Simulation summary

Task: estimate the PBEsol result for TaZr2HfN4 (No. 156) (remark: without LO-TO splitting).
Answer: maximum zone-center phonon frequency (no LO-TO splitting) 665 cm-1

Q: What does PBEsol give for InCuGeO4 (No. 82)?
A: The average DOS within approximately ±0.2 eV of the Fermi level is 0.630 states/eV per atom.

Q: What does r2SCAN give for Mo2TiC3 (I4/mmm)?
A: The mass density is 7.416 g/cm^3, the average nearest-neighbor distance ⟨d_NN⟩ is 2.123 Å, the a is 3.080 Å, the c lattice constant is 13.02 Å and the ⟨d⟩ from the Mo site to its 6 NNs is 2.177 Å.

Q: What does SevenNet-l3i5 (machine-learned potential) give for PbMgCs2Se2S2 (No. 5)?
A: The V/N is 34.7 Å³/atom.

Task: estimate the rev-vdW-DF2 result for B2AsN (No. 115) (ε_biax = +1.5% in the (001) plane) (remark: doubtful: the gap is so narrow that the bands may be crossed or inverted).
Answer: calculated band gap E_g 0.06 eV

Measurements on CaCO3 (phase not stated) find a formation enthalpy of -1207.1 kJ/mol (298 K, polymorph not named, listed separately from calcite).
Q: What does WC give for CaCO3 (No. 44)?
A: The E_form is -2.28 eV atom⁻¹.

Task: estimate the r2SCAN result for B3As2Sb (Imm2).
Answer: V/N 15.1 Å³/atom

Task: estimate the r²SCAN+D3(BJ) result for Sn2NbHfS4Se4 (No. 2).
Answer: E_form -0.89 eV atom⁻¹

Q: What does PBEsol give for SrGa4O7 (C2/c) (+1.5% uniaxial strain along [010])?
A: The strain energy per atom is 1.139 meV/atom and the applied uniaxial stress (σ > 0 for tension) is 1.742 GPa.

Q: What does DD-r²SCANH give for CsKBrI (R3m)?
A: The calculated min. direct gap is 6.551 eV.

Task: estimate the HSE06 result for WHfSe4 (No. 12) (remark: doubtful: it includes the strain energy of another functional's geometry).
Answer: E_form -0.80 eV atom⁻¹

Task: estimate the MS-B86bl result for PbB2HfS6 (R-3).
Answer: hole effective mass (harmonic mean over directions) 0.670 m₀

Q: What does PBEsol give for Zn3LaAl2 (No. 191)?
A: The calculated band gap E_g is 0.00 eV.

Q: What does LDA give for Be4Se3O (No. 215) (+1% [110] uniaxial strain) (remark: without LO-TO splitting)?
A: The maximum zone-center phonon frequency (no LO-TO splitting) is 657 cm-1.

Q: What does PBEsol give for Pt3Pd (I4/mmm)?
A: The average DOS within approximately ±0.2 eV of the Fermi level is 1.794 states/eV per atom and the Fermi-surface average of v_F is 3.208 10⁵ m/s.

Q: What does r2SCAN give for Mg2SeTe (No. 122)?
A: The E_form is -1.25 eV atom⁻¹.

Task: estimate the PBEsol result for Al4S2TeSe3 (No. 1).
Answer: calculated band gap E_g 2.12 eV

Q: What does SevenNet-l3i5 (machine-learned potential) give for SnRh3 (No. 139) (-3% biaxial (100) strain at constant perpendicular cell length)?
A: The strain energy per atom is 39.06 meV/atom and the direction-averaged in-plane stress σ_ip (positive for tension) is -14.65 GPa.

Task: estimate the PBEsol result for cubic TaC (+3% [111] uniaxial strain) (remark: without LO-TO splitting).
Answer: maximum zone-center phonon frequency (no LO-TO splitting) 548 cm-1

Task: estimate the HSE06+D3(BJ) result for Mg2Ga2Se5 (P-3m1).
Answer: calculated band gap E_g 1.46 eV

Task: estimate the HSE06+BSE result for AlClBrI (No. 11).
Answer: binding energy E_bind of the lowest momentum-direct exciton 1.754 eV, energy of the lowest optically active exciton 3.531 eV and real part of the complex refractive index at 589 nm with excitonic effects 1.872

Task: estimate the PBEsol result for ZnCdTe2 (No. 25) (ε_biax = -2% in the (001) plane).
Answer: frequency of the lowest Γ-point optical mode (negative values denote imaginary frequencies) 26.46 cm-1

Task: estimate the PBEsol result for LuAs2O4Cl (No. 123).
Answer: effective mass of electrons 0.25 m₀

Task: estimate the vdW-DF2 result for MoZrTe4 (No. 59) (remark: doubtful: it includes the strain energy of another functional's geometry).
Answer: E_form -0.26 eV atom⁻¹